First-principles data

Q: What does r²SCAN give for a dilute As solute in rock-salt TaC (space group Fm-3m) (remark: it replaces C)?
A: The heat of solution at saturation is 3.67 eV and the change of volume is 13.3 Å³ per solute atom.

Q: What does r²SCAN give for a single yttrium impurity atom in Zr2Fe3Si (space group P63/mmc) (remark: it replaces Zr)?
A: The heat of solution at saturation is 0.71 eV, the change of volume is 4.7 Å³ per solute atom and the solute moment is -0.4 μB.

Q: What does r²SCAN give for a single silicon impurity atom in Yb5Pb3 (space group P63/mcm) (remark: it replaces Pb)?
A: The heat of solution at saturation is 0.52 eV and the change of volume is -15.8 Å³ per solute atom.

Q: What does r²SCAN give for a dilute Al solute in AlB2-type ZrB2 (space group P6/mmm) (remark: it replaces Zr)?
A: The heat of solution at saturation is 0.58 eV and the change of volume is -4.7 Å³ per solute atom.

Task: estimate the r²SCAN result for a dilute O atom occupying a C lattice site in V8C7 (space group P4332).
Answer: heat of solution at saturation 1.19 eV and change of volume 0.1 Å³ per solute atom

Q: What does r²SCAN give for a single antimony impurity atom in Mg17Al12 (space group I-43m) (remark: it replaces Al)?
A: The heat of solution at saturation is 1.41 eV and the change of volume is 11.3 Å³ per solute atom.

Q: What does r²SCAN give for a single arsenic impurity atom in CsCl-type PdIn (remark: it replaces In)?
A: The heat of solution at saturation is 0.80 eV and the change of volume is 0.8 Å³ per solute atom.

Task: estimate the r²SCAN result for a single aluminum impurity atom in Cu3Au-type Ni3Pt (remark: it replaces Ni).
Answer: heat of solution at saturation 0.28 eV and change of volume 2.2 Å³ per solute atom

Task: estimate the r²SCAN result for a single tantalum impurity atom in beta-nickel monoaluminide (remark: it replaces Al).
Answer: heat of solution at saturation 0.52 eV and change of volume 7.1 Å³ per solute atom

Task: estimate the r²SCAN result for a single silicon impurity atom in antiperovskite manganese copper nitride (remark: it replaces Cu).
Answer: heat of solution at saturation 1.65 eV, change of volume 1.8 Å³ per solute atom and solute moment -0.2 μB

Q: What does r²SCAN give for a single manganese impurity atom in theta-copper dialuminide (space group I4/mcm) (remark: it replaces Cu)?
A: The heat of solution at saturation is 0.85 eV, the change of volume is 3.1 Å³ per solute atom and the solute moment is 2.8 μB.

Q: What does r²SCAN give for a single antimony impurity atom in Heusler Co2MnSi (remark: it replaces Si)?
A: The heat of solution at saturation is 0.56 eV and the change of volume is 9.7 Å³ per solute atom.